Computed values

With vdW-DF-cx, we obtain for TiAl2Si2 (P-3m1) (remark: doubtful: it includes the strain energy of another functional's geometry) a ΔE_f of -0.12 eV atom⁻¹.